{"compound": "AlN(0001) (initially 0.75 ML NH2 + 0.25 ML NH3 filling the Al top sites) with 9.0 F atoms per nm² in place of NH2", "system": "1.00 nm² cell", "method": "r2SCAN+rVV10", "remark": "the polar slab has an unscreened field", "valence band edge of the top half of the slab, referenced to the vacuum level [eV]": -7.69}
{"compound": "hydroxylated monoclinic HfO2(001), with 7.6 bridging OH per nm²", "system": "1.05 nm² cell", "method": "HSE06//r2SCAN+rVV10", "valence band edge of the top half of the slab, referenced to the vacuum level [eV]": -7.85, "conduction band minimum of the slab's upper half relative to vacuum [eV]": -1.85}
{"compound": "β-phase Si3N4(0001) with 6.0 nm⁻² NH2 and 6.0 nm⁻² NH, with 4.0 nm⁻² NH2 exchanged for Br", "system": "1.50 nm² cell", "method": "r2SCAN+rVV10", "valence band edge of the top half of the slab, referenced to the vacuum level [eV]": -5.91, "conduction band minimum of the slab's upper half relative to vacuum [eV]": -1.00}
{"compound": "Si(110) bearing one H per top Si atom, following adsorption of 4.8 HF per nm²", "system": "1.25 nm² cell", "method": "r2SCAN+rVV10", "remark": "a rebuilt layer, which a real surface needn't reach; this method missed its lab check on level shifts", "valence band edge of the top half of the slab, referenced to the vacuum level [eV]": -6.06, "conduction band minimum of the slab's upper half relative to vacuum [eV]": -4.13}
{"compound": "amorphous Al2O3 with OH (rearranged, 7.2 HF adsorbed per nm²)", "system": "1.11 nm² cell", "method": "r2SCAN+rVV10", "remark": "a rebuilt layer, which a real surface needn't reach; one patch of a glass that a learned potential made", "valence band edge of the top half of the slab, referenced to the vacuum level [eV]": -7.94, "conduction band minimum of the slab's upper half relative to vacuum [eV]": -3.05}
{"compound": "rearranged fluorinated β-Ga2O3(010) (terminal F and μ-F) + 2.9 adsorbed HF/nm²", "system": "1.37 nm² cell", "method": "HSE06//r2SCAN+rVV10", "remark": "a rebuilt layer, which a real surface needn't reach", "valence band edge of the top half of the slab, referenced to the vacuum level [eV]": -9.31, "conduction band minimum of the slab's upper half relative to vacuum [eV]": -4.70}